Crystal	Space group	System	Functional	Remark	Work function Φ [eV]	experiment
CoRuSi$_2$	No. 4	(001) slab, thickness t = 9.1 Å	PBEsol	-	4.57	-
ordered Zr$_{0.5}$Ti$_{0.5}$Si$_2$	No. 13	(001) slab, thickness t = 8.5 Å	vdW-DF-C09	-	3.80	-
MoNb	No. 221	(110) slab, thickness t = 6.8 Å	RPBE	-	4.06	-
AgAl$_3$Cu$_4$Pt$_2$	No. 8	(010) slab, thickness t = 6.3 Å	PBE	-	4.54	-
CuO$_2$Sn	No. 99	2D sheet, 1L	PBE+D3(BJ)	-	4.91	-
CTaTi	-	thin film exposing the (11$\bar{2}$0) face, thickness ~9 Å, Al replacing the outermost Ta atoms	PBE	-	3.91	-
rock-salt HfN	No. 225	(001) slab, thickness t = 4.5 Å	PW91	-	2.88	HfN (Fm-3m): work function = 3.7 eV
NiZnInSb	P3m1	(11-20) surface, 8.5 Å film	LDA	-	4.69	-
MoRu	No. 221	(110) slab, thickness t = 13.2 Å	PBE	-	4.70	-
Ag$_3$Au	-	thin film exposing the (111) face, with a thickness of about 10 Å	LDA	-	4.99	-
Y2C2IBr	-	P substituting for Br in a sheet, 1 in 4	PBE	doubtful	5.00	-
ordered Hf$_{0.5}$Zr$_{0.5}$VS$_{1.5}$Se$_{2.5}$	-	2D sheet	LDA	doubtful	5.62	-
CN$_2$Nb$_2$Ta	No. 71	(001) slab, thickness t = 4.7 Å	PBE	-	3.53	-
ordered FeSe$_{0.5}$Te$_{0.5}$	No. 187	(11$\bar{2}$0) slab, thickness t = 5.8 Å	PBEsol	-	4.68	-
AgGeSc	No. 189	(10$\bar{1}$0) slab, thickness t = 9.8 Å	rev-vdW-DF2	-	4.50	-
Pb	No. 225	(001) slab, thickness t = 14.8 Å	PW91	-	3.85	Pb (Fm-3m): work function = 4.14 eV (photoelectric)
MgPb	No. 51	(100) slab, thickness t = 10.7 Å	LDA	-	3.69	-
ordered NiGe$_{0.5}$Si$_{0.5}$	No. 31	(100) slab, thickness t = 6.8 Å	PBEsol	-	4.74	-
HfTe$_2$	No. 164	2D sheet, 1L	rev-vdW-DF2	doubtful	4.86	-
PdPtSi$_2$	No. 31	(100) slab, thickness t = 5.3 Å	PBEsol	-	4.76	-
ε-FeSi	-	(001) slab, thickness t = 11.1 Å	PBEsol	doubtful	4.65	-
BiSbSe$_4$Sn	-	Ge substitutional on Bi in a sheet, substitution level 1/4	PBE+D3(BJ)	doubtful	5.37	-
ζ-Fe2N-type CW$_2$	-	(001) slab, thickness t = 7.8 Å	PBEsol	-	4.06	CW2 (phase not stated): work function = 3.8 eV
PdCo2Si6	P-3m1	(10-10) surface, 6.5 Å film	r2SCAN	-	5.04	-